Calculated properties

HSE06 predicts that N_O-B_Si in alpha-quartz SiO2 (charge -1, spin 1/2, about C1 symmetry, nucleus: O with 2 Si at 1.60 to 1.63 Å, 2.73 Å from the atom with the most spin, the lower in isotropic coupling's size of 2 such) has a ¹⁷O HFC principal value Aii (lowest in magnitude) of -2.51 MHz, a principal component of A(¹⁷O) with the second-largest magnitude of -2.98 MHz, a ¹⁷O A-tensor eigenvalue of largest magnitude of -5.98 MHz and a core-polarisation term of the isotropic ¹⁷O HFCC of 0.52 MHz.

HSE06 predicts that the point defect Mo_Hf in monoclinic HfO2 (charge 0, spin 1, about C1 symmetry, nucleus: O with 1 Mo at 2.13 Å and 3 Hf at 2.14 to 2.25 Å, 2.13 Å from the atom with the most spin) has a ¹⁷O HFC principal value Aii (lowest in magnitude) of 0.21 MHz, a principal component of A(¹⁷O) with the second-largest magnitude of 4.18 MHz, a ¹⁷O A-tensor eigenvalue of largest magnitude of -4.97 MHz and a core-polarisation term of the isotropic ¹⁷O HFCC of 1.07 MHz.